According to DD-RSH-CAM, C on the Zn site (C_Zn) in sphalerite (zinc sulphide) has a (+2/+1) level relative to the valence band maximum of 1.02 eV, a (+2/+1) level's depth below the conduction band minimum of 3.07 eV, a (+1/−1) level relative to the valence band maximum of 2.67 eV and a (+1/−1) level's depth below the conduction band minimum of 1.42 eV.

At the r²SCAN level, Mg on the Si site neighboring Sn on the Si site (Mg_Si–Sn_Si) in α-quartz silica (overall spin moment 0 μB when the defect charge is 0, 1 μB when it is -1) (remark: it has rearranged away from the named sites; a lower electronic state was found; the carrier moves to other atoms on the way, and a lower barrier may exist; one vibration describes it poorly; such barriers missed their lab check, and real ones can be far lower) shows a classical electron capture barrier at charge 0 from the configuration coordinate diagram of 0.22 eV and a non-radiative electron-capture barrier by Marcus theory, starting from charge state 0 of 0.20 eV.

According to PBEsol on HSE06 geometries, Cd on the Ga site neighboring Mg on the Ga site (Cd_Ga–Mg_Ga) in GaN (gallium nitride) (charge -1, spin 1/2, about Cs symmetry, nucleus: Ga with 4 N at 1.91 to 1.95 Å, 1.91 Å from the atom with the most spin, mean of 2 alike) (remark: the isotropic part lacks core polarization) has a ⁶⁹Ga isotropic hyperfine coupling of -57.8 MHz and a Ga-69 dipolar hyperfine constant A_dip (A∥ = A_iso + 2A_dip) of -1.81 MHz.

According to optB88-vdW//rev-vdW-DF2, the reaction Al(CH3)3* → Al(CH3)2* + CH3* on Al-terminated RuAl(100) precovered with 3.1 (Cp) per nm² (supercell area of 1.61 nm²) (remark: the same calculation in rev-vdW-DF2 missed its lab check on clean surfaces' barriers; the barrier may be far too high, as the path may not begin at the reactant's lowest pose) has an activation barrier relative to the adsorbed reactant of 1.66 eV and a transition-state energy relative to the gas-phase reactant of 0.85 eV.

At the r²SCAN with half a core hole level, an O atom (of a hydroxyl; neighbours Zn at 2.01 Å (which has 4 O), Zn at 2.04 Å (4 O), Zn at 2.05 Å (4 O); H at 0.969 Å; 0.97 Å from the defect) at interstitial H (charge +1; as a hydroxyl; nearest metals Zn at 2.4 Å, Zn at 2.5 Å, Zn at 2.6 Å, Zn at 3.2 Å and Zn at 3.2 Å) in amorphous oxide of Ga and Zn in the atomic ratio 1:2 (remark: such values missed their lab check; a learned potential made the glass) shows a defect-induced shift of the same atom's O K-edge onset of 2.45 eV and a shift in the center of gravity of the O K-edge absorption relative to the same atom without the defect of 1.41 eV.

At the r²SCAN on HSE06 geometries level, vanadium in an interstitial position in Ge (germanium) (experimental a₀, defect charge +1, spin state S = 2, approx. Td) (remark: a mean over unlike nuclei or directions) shows an integrated spin density summed over all Ge sites of 1.05 electrons and an integrated spin density summed over all V sites of 2.95 electrons.

At the TASK level, a Ga-site vacancy close to the interface of Si3N4 on the polar Al0.25Ga0.75N faces (3.9 Å inside Al0.25Ga0.75N from its N-polar (000-1) interface with Si3N4 (interface 2), bonded to 4 N) (remark: one site in one model; the defect moves or rebonds away from this site; not converged with the cell's size; the same calculation in HSE06 missed its lab check) shows a trap energy E_T − E_V for the -2/-3 transition, with respect to the Al0.25Ga0.75N valence band of 2.17 eV.

In experiments on W (Im-3m), the mean surface energy is 2.9 J/m² (crystal-vapor). According to LDA on rescaled PBEsol geometries, a (312) slab of W (tungsten) (Im-3m) (miscut from (211), without reconstruction) (remark: not checked against measurements) has a surface energy γ of 3.94 J/m^2.

According to HSE, Sc on the Mg site neighboring a missing Mg atom (Sc_Mg–v_Mg) in MgO (magnesium oxide) (charge +1, spin 1, about C2v symmetry, nucleus: O with 6 Mg at 2.06 to 2.13 Å, 2.94 Å from the atom with the most spin, mean of 2 alike) (remark: HSE06, which gave the structure, may spread the hole too far) has an isotropic hyperfine parameter a for ¹⁷O of -0.81 MHz, a ¹⁷O dipolar hyperfine coupling T (A∥ = a_iso + 2T) of -2.43 MHz, a C_Q(¹⁷O) of -0.65 MHz, a quadrupole asymmetry parameter of 0.57, an integrated spin magnetization in the atom's Voronoi volume of 0.026 electrons and an integrated p spin density inside the atomic PAW sphere of 0.024 electrons.

At the HSE level, Ga on the Ti site neighboring Ga on the Ti site (Ga_Ti–Ga_Ti) in rutile titanium dioxide (charge -1, spin 1/2, about C2 symmetry, nucleus: Ti with 6 O at 1.82 to 2.16 Å, 2.16 Å from the atom with the most spin) (remark: this charge is never the stable one) shows a ⁴⁷Ti hyperfine matrix eigenvalue with the smallest absolute value of 2.26 MHz, a principal titanium-47 hyperfine parameter of intermediate magnitude of 2.60 MHz, a ⁴⁷Ti principal hyperfine coupling constant (largest in magnitude) of 2.86 MHz and a core-polarization contribution to the ⁴⁷Ti isotropic hyperfine coupling of -0.90 MHz.

At the ωB97X-D3(BJ) level, the gas-phase ligand exchange PtF6 + SiH2I2 → PtF5I + SiH2FI shows an entropy of reaction at 298 K and 1 bar of 27.5 J/(mol K) and a change in zero-point energy on reaction of -1.3 kJ/mol.

According to ωB97M-V//r²SCAN+rVV10, the etch reaction ZnF2(s) + Htfac(g) → ZnF(tfac)(g) + HF(g) (tfac = trifluoroacetylacetonate) of bulk ZnF2 (P42/mnm) (remark: only r2SCAN+rVV10 has a lab check's verdict) has a ΔE_overall per atom removed of 2.18 eV.

At the TASK level, a Ga-site vacancy close to the Al2O3/In0.5Ga0.5As(001) interface (As-terminated substrate) (at a depth of 5.4 Å in In0.5Ga0.5As, measured from interface 1 between its upper As-terminated (001) face and Al2O3) (remark: one site in one model; shallow levels aren't counted; the defect moves or rebonds away from this site) shows a stable charge state q at E_F = E_V (In0.5Ga0.5As) of 1 e and a stable charge state for the Fermi level at the In0.5Ga0.5As conduction band minimum of -3 e.

According to LAK on r²SCAN geometries, an O atom (bonded to 2 In and 2 Zn; 3.15 Å from the defect) at interstitial H (charge -1; as H on metal; nearest metals Zn at 1.7 Å, In at 2.0 Å, Zn at 2.5 Å, In at 3.1 Å and In at 3.3 Å) in amorphous oxide of In and Zn in the atomic ratio 2:1 (remark: such values missed their lab check; a learned potential made the glass; usually not the lowest form at this charge; includes a lasting rearrangement of the glass) has a ¹⁷O quadrupole coupling constant (C_Q) of 2.35 MHz.

According to rev-vdW-DF2, an ordered monolayer of the phosphonic acid C8H19O3P (R-PO(OH)2 → RPO3H* + H*, R = octyl, H* on a surface anion) on clean rutile GeO2(110) slab (molecular coverage 2.8 nm⁻², 1 per periodic cell) (remark: this kind of calculation missed its lab check; sensitive to the slab's thickness) has a molecular layer thickness, taken as the vertical distance from the uncoated surface's top atom to the layer's top atom, H not counted of 6.9 angstrom.

At the rev-vdW-DF2 level, the band of the C-C stretch of CH bonded to two C and Mo (mixed with the bend of CH bonded to two C and two Mo; the highest in wavenumber of 3 such; 2 modes per cell) at the reacting site after the step aniline → NHPh* + H* (aniline dissociates at a bond to H) on clean Mo(110) (1.1 nm² surface cell) (remark: the product may have lower forms) shows an avg. bond length (stretching bonds) of 1.451 angstrom.

At the transition-state theory with Eckart tunneling on ωB97M-V//ωB97X-D3(BJ) (ωB97X-V for some structures) level, the exchange reaction ReCl5(g) + SiH2I2(g) → ReCl4I(g) + SiH2ClI(g) (remark: not checked against measurements; strong spin-orbit coupling is left out) shows a log10 of the bimolecular rate constant in cm³/(molecule·s) at 100 °C (high-pressure limit) of -22.7, a log10 of the bimolecular rate constant in cm³/(molecule·s) at 200 °C (high-pressure limit) of -21.1, a log10 of the bimolecular rate constant in cm³/(molecule·s) at 300 °C (high-pressure limit) of -20.1 and a log10 of the bimolecular rate constant in cm³/(molecule·s) at 400 °C (high-pressure limit) of -19.3.

At the r²SCAN+rVV10//rev-vdW-DF2 level, H2 adsorbed on the N(CH3)2-precovered (3.0 nm⁻²), Al/Rh-terminated RhAl(110) surface (supercell area of 1.01 nm²) (remark: the same calculation in rev-vdW-DF2 missed its lab check on clean surfaces; it may split as it lands) shows an E_ad (negative = bound) of -0.48 eV and an adsorption energy penalty vs. the clean surface (positive = weaker binding) of 0.23 eV.

At the TASK on r²SCAN geometries level, P63mc 4H-SiC with 6.25% Mn occupancy of the C sublattice (3.0×10²¹ cm⁻³) (q = 0 dopants repeated periodically, hexagonal site bonded to 4 Si, r2SCAN lattice constants of the undoped host, Cₛ site symmetry, spin-orbit omitted) (remark: not checked against measurements; another form is close in energy, and other methods may prefer it) shows a calculated mean energy of the majority-spin Mn d level in the gap relative to the VBM of 0.61 eV, a calculated bottom of the majority-spin manganese d band inside the band gap above the valence-band edge of -1.06 eV, a calculated top of the majority-spin Mn d impurity band in the band gap, measured from the valence band maximum of 1.51 eV, a filling of the majority-spin Mn d level in the gap of 100 % and a Mn character of the majority spin in-gap Mn d level of 70 %.

According to RPBE//rev-vdW-DF2, the reaction SiIOCH(CH3)2* → CH3CH(CH3)O* + SiI* on Si-terminated C49-TiSi2(021) (axes a < c < b) (remark: not checked against measurements) has a ΔE_rxn (species adsorbed separately) of -0.49 eV.

At the RPBE + harmonic transition-state theory on rescaled r²SCAN geometries and vibrations level, P migration by the interstitial mechanism in MoN (Pnma) (at rest P takes a site of N and pushes that atom out, in the fastest direction, along [001]) (remark: not checked against measurements; the small cell strains the interstitial, raising its energy; the small cell strains the saddle, raising its energy; one saddle of the network is mostly a move of host atoms, with an assumed prefactor; a lower path may have been missed; most of the impurity would be trapped at vacancies, so a measured diffusivity would be lower; reaching this path from the most stable site may cost more) shows a log10 of the diffusion coefficient in m²/s at 100 °C of -50.2, a log10 of the diffusion coefficient in m²/s at 400 °C of -30.7, a log10 of the diffusion coefficient in m²/s at 800 °C of -21.8, a diffusion E_a (local Arrhenius slope, 400 °C) of 3.23 eV and a log10 D_0 (D_0 in m²/s, T = 400 °C) of -6.6.

At the r²SCAN ΔSCF on r²SCAN+rVV10 geometries level, a surface Ta atom (bonded to 4 N, and to N of the adsorbate; 0.5 Å below the adsorbate-free surface's top heavy atom) beside intact adsorbed W(NtBu)2(NMe2)2 on clean, distorted cubic TaN(100) surface (surface coverage 0.65 nm⁻²) (remark: its lab check passed, but had no case like this; the thin slab distorts; the surface is metastable, as it has a lower form; the slab is probably too thin, so it may be 0.4 eV off; at best metastable, as a reacted form is lower; a bond of the surface opens) shows a tantalum 4f7/2 core-electron binding energy shift (ΔCEBE) from the same level in the substrate of -0.53 eV, a ΔBE_initial(Ta 4f7/2) vs. substrate peak of -0.76 eV and a final-state (screening) contribution to the Ta 4f7/2 binding energy shift from the substrate line of 0.23 eV.

According to r²SCAN+rVV10, one H2O molecule in non-crystalline Hf2Si2O5N2 (transition-state structure in one cell's limiting constriction, whose centre lies 1.69 Å from the nearest atom of the undistorted network, shortest contact 1.40 Å from guest H to host O) (remark: a learned potential made the glass; bonds of the glass change; for the intact gas, which may also react with the glass; the gas reacts beyond the saddle; a lower path may be missing) has a highest harmonic frequency of the guest (host atoms fixed) of 2440 cm-1, a 2nd highest harmonic frequency of the guest (host atoms fixed) of 2080 cm-1, a rigid-host harmonic frequency ω of guest mode 3 (in descending order of frequency) of 1550 cm-1, a 4th highest harmonic normal-mode frequency of the gas species with the glass network fixed of 1370 cm-1, a 5th highest harmonic normal-mode frequency of the gas species with the glass network fixed of 1210 cm-1 and a 6th highest harmonic normal-mode frequency of the gas species with the glass network fixed of 870 cm-1.

According to harmonic transition-state theory on RPBE//rev-vdW-DF2, the reaction Rh(PF3)* → Rh* + PF3* on Si-terminated MnP-type RhSi(011) (axes b < a < c) precovered with 15.2 Si per nm² (supercell area of 1.58 nm²) (remark: the surface itself rearranges; only an estimate, as no saddle converged) has a log10 k_fwd (s⁻¹) at 200 °C of -3.9, a log10 k_fwd (s⁻¹) at 300 °C of -0.9, a log10 k_fwd (s⁻¹) at 400 °C of 1.2 and a log10 of the backward rate constant in site⁻¹ s⁻¹ at 300 °C and unit coverages of 9.1.